Calculated properties

compound & space group & functional & remark & intrinsic Seebeck coefficient at room temperature [μV/K] & intrinsic Seebeck coefficient at 600 K [μV/K] & intrinsic Seebeck coefficient at 900 K [μV/K] \\
\hline
SrMgSn & Pnma & r2SCAN+SOC & The undoped crystal's own electrons and holes change the coefficient by 10 μV/K or more up to 10¹⁹ per cm³ at 300 K, up to 10²⁰ at 600 K and up to 10²⁰ at 900 K, and the second set's often at heavier doping and lower temperature too. Those values, of which some even have their sign reversed, hang on the overlap, and on giving electrons and holes the same relaxation time. r2SCAN can close a real gap. HSE06 gives these bands no gap & -29 & -45 & -46 \\